DFT results

r²SCAN run on Y3InO6 in R-3 finished: square root of the per-axis mean-square displacement (MSD) of Y at 0 K = 0.034 Å, square root of the per-axis mean-square displacement (MSD) of In at 0 K = 0.032 Å, square root of the per-axis mean-square displacement (MSD) of O at 0 K = 0.055 Å
r2SCAN + SOC run on BiAsSe3 in P2_1/m, no. 11 (remark: The undoped crystal's own electrons and holes change the coefficient by 10 μV/K or more up to 10¹⁸ per cm³ at 300 K, up to 10¹⁹ at 600 K and up to 10²⁰ at 900 K, and the second set's often at heavier doping and lower temperature too. Those values hang on the gap, and on giving electrons and holes the same relaxation time. r2SCAN usually makes a gap too narrow. HSE06 gives these bands a gap of 0.30 eV) finished: σ/τ (undoped, best-conducting axis, 300 K) = 0.11 ×10¹⁸ per Ω m s, σ/τ (undoped, best-conducting axis, 600 K) = 1.3 ×10¹⁸ per Ω m s, σ/τ (undoped, best-conducting axis, 900 K) = 4.0 ×10¹⁸ per Ω m s, undoped electrical conductivity normalised by relaxation time τ (second principal axis, 300 K) = 0.074 ×10¹⁸ per Ω m s, undoped electrical conductivity normalised by relaxation time τ (second principal axis, 600 K) = 0.94 ×10¹⁸ per Ω m s, undoped electrical conductivity normalised by relaxation time τ (second principal axis, 900 K) = 2.7 ×10¹⁸ per Ω m s